Calculations on Mg on Hf's site in a stack of monoclinic HfO2(010) between Mo(110) electrodes (2.8 Å from the electrode's outer plane at interface 1, at a site bonded to 1 Mo + 5 O, 9.4×10¹³ per cm²) with HSE06 hybrid DFT (remark: one site in one model; includes another atom's leaving its site) yield a Bader charge transfer from defect to electrode, in electrons gained by the electrode of -0.71 and a Bader charge of the Mg atom of 1.72 e. Calculations on oxygen interstitial in an amorphous Al2O3 capacitor stack with Ru(0001) electrodes (at interface 1, 3.6 Å from the electrode's outer plane, in amorphous Al2O3, 10.5×10¹³ per cm²) with HSE06 hybrid DFT (remark: one site in one model; the defect moves or rebonds away from this site; run without spin) yield a Bader charge transfer from defect to electrode, in electrons gained by the electrode of -1.02, an O–Al bond length, the shortest bond of the O atom of 1.760 Å and a Bader charge of the O atom of -1.73 e.